- MgPtO3 in R3c: r2SCAN phonon free energy at 50 K 75 meV per atom, phonon free energy at 100 K 75 meV per atom, phonon free energy at 200 K 68 meV per atom, phonon free energy at 298 K 56 meV per atom, phonon free energy at 600 K -17 meV per atom, phonon free energy at 1000 K -168 meV per atom
- stannite Cu<sub>2</sub>HgSnSe<sub>4</sub> in I-42m, no. 121: r2SCAN phonon free energy at 50 K 22 meV per atom, phonon free energy at 100 K 15 meV per atom, phonon free energy at 200 K -11 meV per atom, phonon free energy at 298 K -50 meV per atom, phonon free energy at 600 K -210 meV per atom, phonon free energy at 1000 K -484 meV per atom